First-principles data

At the r2SCAN level, vacancy-mediated Bi diffusion in cubic Ni3Si (Pm-3m) (Bi substituting for Ni together with an Ni vacancy as the initial state, whose lowest-energy solute-vacancy complex places Bi on an Si site) (remark: not checked against measurements; the host rearranges differently round the pair and the lone vacancy) shows an impurity–vacancy binding energy (positive if attractive) of 1.90 eV.
According to LDA, Pca2₁ ZrO2 with Ga on 3.12% and V on 3.12% of the cation sites (cell and ions relaxed to zero stress, single Zr30GaVO64 SQS cell, single-domain state, 1 along the long axis, 3 along P measured from the fluorite phase) (remark: not checked against measurements) has a stress-form piezoelectric constant (e33) of -1.93 C/m², a stress-form piezoelectric constant (e31) of -1.88 C/m², a stress-form piezoelectric constant (e32) of -2.05 C/m², a stress-form piezoelectric constant (e15) of -0.25 C/m² and a stress-form piezoelectric constant (e24) of 0.86 C/m².
At the RPBE on r2SCAN geometries level, vacancy-mediated La diffusion in cubic IrAl (Pm-3m) (occupying the Ir lattice site, associated with a missing Ir atom) (remark: the same calculation in r2SCAN missed its lab check; may not be converged with the cell's size; an upper bound) shows an activation energy for diffusion with a frozen-in vacancy concentration of 2.77 eV.
According to DD-r2SCAN, a defect pair of an As atom occupying a Si lattice site and a vacancy on the Si sublattice in 4H-SiC (most stable geometry for each charge state) (remark: not checked against measurements) has a defect relaxation volume in charge state -3 at EF = E_VBM of 7.3 Å³, a relaxation volume ΔV_rel of the -3 charge state, Fermi energy at the conduction band edge of 5.8 Å³, a formation energy shift per percent of tensile biaxial (001) strain, q = -3, at EF = EV of -120 meV/%, a strain derivative of the defect formation energy for uniaxial stress along [100] (tensile strain positive), charge state -3, EF at the VBM, minimum over defect orientations of -52 meV/% and a maximum strain derivative of the defect formation energy over orientations, uniaxial tension along [100], charge state -3, Fermi level at the VBM of -46 meV/%.